an O vacancy in amorphous InGaZnO4, mean over O sites bonded to 3 In + 1 Zn; DFT-r2SCAN (remark: a learned potential made the glass; not checked against measurements); energy relative to the average O site (charge +2) 0.19 eV